Computed values

Within r2SCAN, the (001) surface of ZrCoGe (Pnma) (3.6 Å film) is found to have a surface energy of 2.24 J/m2.
Within r²SCAN+SOC, the (001) Cu1 Ga1 O1 S1 surface (No. 14) (8.8 Å film) (remark: doubtful: it includes the strain energy of another functional's geometry) is found to have a surface energy of 0.72 J/m2.
Within SevenNet-l3i5 (machine-learned potential), the (100) As4 Ga1 In4 Sb1 surface (No. 44) (8.6 Å film) is found to have a surface energy of 0.39 J/m2.
The (010) surface of Ag2HgSiSeTe3 (Cm) (13.1 Å film) was studied in PET-OMat-S (machine-learned potential), where its surface energy equals 0.24 J/m2.
The (11-20) surface of LiSnBr3 (R3c) (10.8 Å film) was studied in PET-OMAD-S (machine-learned potential), where its surface energy equals 0.17 J/m2.
Within PBEsol, the (11-20) Cd1 Pb2 Sn1 Te4 surface (No. 160) (8.9 Å film) is found to have a surface energy of 0.27 J/m2.
Within MS-B86bl, the (001) Mo1 Nb2 surface (No. 139) (4.9 Å film) (remark: doubtful: it includes the strain energy of another functional's geometry) is found to have a surface energy of 2.55 J/m2.
the (11-20) Au1 Ba1 Ge1 surface (No. 187) (4.4 Å film) was studied in HSE06 (remark: doubtful: it includes the strain energy of another functional's geometry), where its surface energy equals 0.69 J/m2.
the (11-20) I6 K1 Mn1 Sb1 surface (No. 149) (7.6 Å film) was studied in HSE06, where its surface energy equals 0.05 J/m2.
Within r2SCAN, the (110) In2 Mg1 Sc3 surface (No. 123) (7.5 Å film) is found to have a surface energy of 1.14 J/m2.
Within MACE-MPA-0 (machine-learned potential), the (001) Bi2 O2 Se1 surface (No. 15) (11.5 Å film) is found to have a surface energy of 0.40 J/m2.
the (10-10) Cd1 Pb2 Se3 surface (No. 164) (3.6 Å film) was studied in HSE06, where its surface energy equals 0.36 J/m2.